Calculated properties

BePb₃S₃Se (space group R3m) / PET-OMAD-S (machine-learned potential) / ΔEf: -0.40 eV atom⁻¹
olivine lithium iron phosphate / DFT-LDA (remark: not the ground state) / ΔEf: -2.27 eV atom⁻¹; vs experiment: formation enthalpy = -1616 kJ/mol (triphylite, 298 K)
PbSnSTe (space group C2/m) / GGA-PBE / ΔEf: -0.39 eV atom⁻¹
Fe₃Ni₂ (space group I4/mmm) / GGA-PBE (remark: doubtful: it includes the strain energy of another functional's geometry) / ΔEf: 0.06 eV atom⁻¹
Pb₃HfZr₂O₉ (space group Cmmm) / GGA-PBE (remark: doubtful: it includes the strain energy of another functional's geometry) / ΔEf: -2.53 eV atom⁻¹
Zn3SeTe2 (space group I-4m2) / GGA-PBEsol / ΔEf: -0.47 eV atom⁻¹
anti-Ruddlesden-Popper Sr₄Sb₂O (space group I4/mmm) / SevenNet-l3i5+D3(BJ) (machine-learned potential) / ΔEf: -1.64 eV atom⁻¹
Lu₂ScMg₉ (space group P3̄m1) / GGA-PBE / ΔEf: -0.02 eV atom⁻¹
Hf₂ZrNbO₈ (space group Pmm2) / revPBE (remark: doubtful: it includes the strain energy of another functional's geometry) / ΔEf: -2.93 eV atom⁻¹
cinnabar cadmium telluride / GGA-PBEsol / ΔEf: -0.30 eV atom⁻¹; vs experiment: CdTe (F-43m): formation enthalpy = -24.3 kcal/mol, or -0.5269 eV/atom (298 K)
YNbO4 (space group P2/c), started as P2/c / SevenNet-0 (machine-learned potential) / ΔEf: -3.13 eV atom⁻¹
PbGe₄Se₃Te₂ (space group R3m) / PET-OMAD-S (machine-learned potential) / ΔEf: -0.22 eV atom⁻¹